DD-r2SCAN run on wurtzite AlN [P63mc], Mn-on-Al substitution, total magnetization (μB): 4 for q = 0, 5 for q = -1 finished: (-/0) defect level above the top of the valence band = 2.62 eV, (-/0) defect level below the bottom of the conduction band = 4.03 eV; vs measured: AlN (P63mc): defect level above the valence band = 2.6 eV (for Mn, deep acceptor, photoionization absorption bands)
HISS run on monoclinic ZrO2, C-on-O substitution, O site with 3 Zr ligands, mean bond length 2.09 Å, net spin moment 1 μB when the charge is +3 and 2 μB when it is +2 (remark: it has rearranged away from the named sites; one charge is never the lowest (negative U); the spin is unsure; this method missed its lab check) finished: (2+/3+) defect level above the top of the valence band = 3.56 eV, (2+/3+) defect level below the bottom of the conduction band = 2.58 eV